Computed values

Mo(N(CH3)2)4 adsorbed on Mo(110) precovered with 9.1 O per nm², in-plane cell area 1.75 nm²
functional: rev-vdW-DF2
remark: this method missed its lab check on clean surfaces
adsorption energy E_ads (negative = bound): -3.40 eV

SiH4 adsorbed on the hydroxylated α-Al2O3 (0001) surface (15.3 bridging OH nm⁻²), intact molecule, surface coverage 0.73 nm^-2
functional: RPA@PBEsol//r2SCAN+rVV10
remark: not checked against measurements
adsorption energy (negative if bound): -0.18 eV

ClF3 adsorbed on Ru(0001), with a quarter layer of O in hcp hollows (2×2), coverage 0.99 per nm², intact
functional: r2SCAN+rVV10
remark: not checked against measurements; partly dissociated, with a bond stretched by over 18%; at best metastable, as a reacted form is lower in r2SCAN+rVV10
adsorption energy (negative if bound): -1.16 eV

SiF2 on Si-terminated NiSi2(111)
functional: rev-vdW-DF2
remark: this method missed its lab check
adsorption energy E_ads (negative = bound): -1.43 eV
formation energy referenced to gas-phase HF, SiH4 and H2: -2.53 eV